Simulation summary

exit-channel complex of the protolysis HfF$_{3}$I(g) + HI(g) → HfF$_{2}$I$_{2}$(g) + HF(g), singlet by PW6B95-D3(BJ)//ωB97X-D3(BJ) (remark: not checked against measurements) => relative enthalpy ΔH at 298 K (isolated reactants taken as zero) 4.4 kJ mol⁻¹
post-reaction complex of the silylation RhCl3 + SiH2Cl2 → Rh(SiHCl2)Cl2 + HCl in the gas phase, singlet by PBE0-D3(BJ)//ωB97X-D3(BJ) (remark: not checked against measurements; a ground state's spin is unsure) => relative enthalpy ΔH at 298 K (isolated reactants taken as zero) -167.4 kJ mol⁻¹
the product complex of the gas-phase ligand exchange Al(C2H5)2(CH3) + Al(CH3)3 → Al(C2H5)(CH3)2 + Al(C2H5)(CH3)2, singlet by PW6B95-D3(BJ)//ωB97X-D3(BJ) (remark: not checked against measurements) => relative enthalpy ΔH at 298 K (isolated reactants taken as zero) -94.8 kJ mol⁻¹
product complex of the gas-phase abstraction SiH(N(CH3)2)3 + O → SiH(N(CH2)(CH3))(N(CH3)2)2 + OH, triplet by PBE0-D3(BJ)//ωB97X-D3(BJ) (remark: not checked against measurements) => relative enthalpy ΔH at 298 K (isolated reactants taken as zero) -83.9 kJ mol⁻¹
product complex (PC) for the ligand exchange HfH$_{2}$F$_{2}$(g) + SiH$_{4}$(g) → HfH$_{3}$F(g) + SiH$_{3}$F(g), singlet by ωB97M-V//ωB97X-D3(BJ) (remark: not checked against measurements) => relative enthalpy ΔH at 298 K (isolated reactants taken as zero) 72.5 kJ mol⁻¹
pre-reaction complex of the gas-phase ligand exchange TaH(CH$_{3}$)$_{2}$Cl$_{2}$ + AlH$_{3}$ → TaH$_{2}$(CH$_{3}$)Cl$_{2}$ + AlH$_{2}$(CH$_{3}$), singlet by PW6B95-D3(BJ)//ωB97X-D3(BJ) (remark: not checked against measurements) => relative enthalpy ΔH at 298 K (isolated reactants taken as zero) -117.7 kJ mol⁻¹
intermediate of the gas-phase ligand exchange Ru(CH2CHCH2)2(cod) + AlCl3 → Ru(CH2CHCH2)(cod)Cl + Al(CH2CHCH2)Cl2, singlet, with both the old and the new bonds; cod: 1,5-cyclooctadiene by ωB97M-V//ωB97X-D3(BJ) (remark: not checked against measurements) => relative enthalpy ΔH at 298 K (isolated reactants taken as zero) -63.8 kJ mol⁻¹
the reactant complex of the gas-phase reaction HfI4 + Si(OH)(CH3)(OSiH3)2 → Hf(OSi(CH3)(OSiH3)2)I3 + HI, singlet; second reactant: a molecular model of a silanol beside a methyl; surface modeled: a low-k organosilicate by PW6B95-D3(BJ)//ωB97X-D3(BJ) (remark: not checked against measurements) => relative enthalpy ΔH at 298 K (isolated reactants taken as zero) -96.0 kJ mol⁻¹
product complex (PC) for the ligand exchange NbH$_{3}$Cl$_{2}$(g) + AlH$_{3}$(g) → NbH$_{4}$Cl(g) + AlH$_{2}$Cl(g), singlet by ωB97M-V//ωB97X-D3(BJ) (remark: not checked against measurements) => relative enthalpy ΔH at 298 K (isolated reactants taken as zero) -135.2 kJ mol⁻¹
intermediate in the gas-phase exchange of ligands between WHF$_{5}$ and BH$_{3}$ to give WH$_{2}$F$_{4}$ and BH$_{2}$F, singlet, with both the old and the new bonds by ωB97M-V//ωB97X-D3(BJ) (remark: not checked against measurements) => relative enthalpy ΔH at 298 K (isolated reactants taken as zero) -101.9 kJ mol⁻¹
product complex of the gas-phase protolysis Ir(EtCp)(CO)2 + N2H4 → Ir(NH2NH)(CO)2 + EtCpH, singlet; EtCpH: 1-ethylcyclopentadiene by ωB97M-V//ωB97X-D3(BJ) (remark: not checked against measurements) => relative enthalpy ΔH at 298 K (isolated reactants taken as zero) 60.9 kJ mol⁻¹
intermediate of the gas-phase ligand exchange Ir(EtCp)(cod) + AlH3 → IrH(cod) + AlH2(EtCp), singlet, with both the old and the new bonds; cod: 1,5-cyclooctadiene by PW6B95-D3(BJ)//ωB97X-D3(BJ) (remark: not checked against measurements) => relative enthalpy ΔH at 298 K (isolated reactants taken as zero) -60.3 kJ mol⁻¹
the reactant complex of the gas-phase ligand exchange Hf(C2H5)F3 + Zn(C2H5)2 → Hf(C2H5)2F2 + Zn(C2H5)F, singlet by PBE0-D3(BJ)//ωB97X-D3(BJ) (remark: not checked against measurements) => relative enthalpy ΔH at 298 K (isolated reactants taken as zero) -18.4 kJ mol⁻¹
the reactant complex of the gas-phase protolysis W(NH2)3Cl3 + NH3 → W(NH2)4Cl2 + HCl, singlet by r2SCAN-D4//ωB97X-D3(BJ) (remark: not checked against measurements) => relative enthalpy ΔH at 298 K (isolated reactants taken as zero) -26.5 kJ mol⁻¹
the reactant complex of the gas-phase reaction Ru(cyclo[CHCHCHCHN])(EtCp) + SiH(OSiH3)3 → RuH(cyclo[CHCHCHCHN]) + Si(OSiH3)3(cyclo[C(CH2CH3)CHCHCHCH]), singlet; second reactant: a molecular model of a hydride; surface modeled: silica by PW6B95-D3(BJ)//ωB97X-D3(BJ) (remark: not checked against measurements) => relative enthalpy ΔH at 298 K (isolated reactants taken as zero) -37.8 kJ mol⁻¹
the reactant complex of the gas-phase ligand exchange ZrHF3 + AlH3 → ZrH2F2 + AlH2F, singlet by ωB97M-V//ωB97X-D3(BJ) (remark: not checked against measurements) => relative enthalpy ΔH at 298 K (isolated reactants taken as zero) -135.0 kJ mol⁻¹
the reactant complex of the gas-phase ligand exchange Ni(Me-amd)2 + BH3 → NiH(Me-amd) + BH2N(C(CH3)(NCH3))(CH3), singlet; Me-amd: N,N'-dimethylacetamidinate by ωB97M-V//ωB97X-D3(BJ) (remark: not checked against measurements; spin-contaminated) => relative enthalpy ΔH at 298 K (isolated reactants taken as zero) -139.1 kJ mol⁻¹
product complex of the gas-phase protolysis Ru(C2H5)Cp(CO)2 + CH3SH → Ru(C2H5)(CH3S)(CO)2 + CpH, singlet by r2SCAN-D4//ωB97X-D3(BJ) (remark: not checked against measurements) => relative enthalpy ΔH at 298 K (isolated reactants taken as zero) 52.4 kJ mol⁻¹
pre-reactive complex for the protonolysis reaction Nb(OH)2F3 + H2O → Nb(OH)3F2 + HF in the gas phase, singlet by ωB97M-V//ωB97X-D3(BJ) (remark: not checked against measurements) => relative enthalpy ΔH at 298 K (isolated reactants taken as zero) -64.9 kJ mol⁻¹
the reactant complex of the gas-phase reaction MoO2(acac)2 + cyclo[NHSiH2NHSiH2] → MoO2(NHSiH2NHSiH2OC(CH3)(CHC(O)(CH3)))(acac), singlet; second reactant: a molecular model of a silazane ring of two Si; surface modeled: silicon nitride; acac: acetylacetonate by ωB97M-V//ωB97X-D3(BJ) (remark: not checked against measurements; a structure keeps a stray imaginary mode) => relative enthalpy ΔH at 298 K (isolated reactants taken as zero) -32.5 kJ mol⁻¹
reactant complex of the gas-phase abstraction Si(CH3)3(N(CH3)2) + O → Si(CH2)(CH3)2(N(CH3)2) + OH, triplet by PW6B95-D3(BJ)//ωB97X-D3(BJ) (remark: not checked against measurements) => relative enthalpy ΔH at 298 K (isolated reactants taken as zero) -40.6 kJ mol⁻¹
an intermediate of the gas-phase protolysis W(NH2)2Cl4 + NH3 → W(NH2)3Cl3 + HCl, singlet, whose only reacting bonds are the old H-N and the new W-N by PW6B95-D3(BJ)//ωB97X-D3(BJ) (remark: not checked against measurements) => relative enthalpy ΔH at 298 K (isolated reactants taken as zero) -18.2 kJ mol⁻¹
intermediate of the proton-transfer (protolysis) reaction W(OH)3Br2 + H2O → W(OH)4Br + HBr in the gas phase, doublet, whose only reacting bonds are the old H-O and the new W-O by PW6B95-D3(BJ)//ωB97X-D3(BJ) (remark: not checked against measurements; strong spin-orbit coupling is left out) => relative enthalpy ΔH at 298 K (isolated reactants taken as zero) -10.3 kJ mol⁻¹
reactant complex (RC) for the ligand-exchange reaction RuF5 + GeH4 → RuHF4 + GeH3F in the gas phase, quartet by ωB97M-V//ωB97X-D3(BJ) (remark: not checked against measurements) => relative enthalpy ΔH at 298 K (isolated reactants taken as zero) -73.1 kJ mol⁻¹